CsRb2ReO4 (I-4), -3.6% uniaxial strain along [110] / r²SCAN / calculated band gap Eg 2.35 eV
BiGaO (R3̄m, no. 166), using the FeBiO cell parameters / GGA-PBEsol / calculated band gap Eg 0.00 eV
CuGaTeS (Cc) / B3PW91 / calculated band gap Eg 1.92 eV
Ba₂O₆SnTi (P4/mmm, no. 123), -0.75% uniaxial deformation along [001] / GGA-PBEsol / calculated band gap Eg 1.87 eV
C₈H₈ClNO₆ (P1̄, no. 2), 6 GPa / HSE06+D3 / calculated band gap Eg 3.16 eV
AsTe (Fm-3m), +0.5% uniaxial strain along [001] / r²SCAN+D3(BJ) / calculated band gap Eg 0.00 eV
PbSi5Ge6 (P3m1), at 0.5 GPa / HSE06 / calculated band gap Eg 0.00 eV
Cu2CdSnTe4 (Aem2) / rev-vdW-DF2 / calculated band gap Eg 0.00 eV